{"compound": "amorphous Ga-Zn oxide (Ga:Zn = 5:1)", "system": "O atom (bonded to 3 Ga; 1.81 Å from the defect) at an O vacancy (charge 0; the missing O was bonded to 3 Ga; nearest metals Ga at 1.5 Å, Ga at 1.5 Å, Ga at 2.0 Å, Ga at 3.2 Å and Zn at 3.3 Å)", "method": "r2SCAN", "remark": "not checked against measurements; a learned potential made the glass; with the core hole its sign may differ", "initial-state chemical shift of the O 1s binding energy from its mean in the defect-free film [eV]": -0.47, "O 1s binding energy shift in the initial-state approximation, relative to the same atom without the defect [eV]": 0.14}
{"compound": "amorphous InZnO_x (In/Zn = 2/1)", "system": "O atom (bonded to 3 In and 1 Zn; 3.02 Å from the defect) at an O vacancy (charge +2; the missing O was bonded to 3 In and 1 Zn; nearest metals In at 2.3 Å, In at 2.5 Å, In at 2.6 Å, In at 2.8 Å and Zn at 2.9 Å)", "method": "r2SCAN", "remark": "not checked against measurements; a learned potential made the glass; includes a lasting rearrangement of the glass; without the cell's charged background, about 0.2 eV higher per unit of positive charge; with the core hole its sign may differ", "initial-state chemical shift of the O 1s binding energy from its mean in the defect-free film [eV]": 0.37, "O 1s binding energy shift in the initial-state approximation, relative to the same atom without the defect [eV]": -0.29}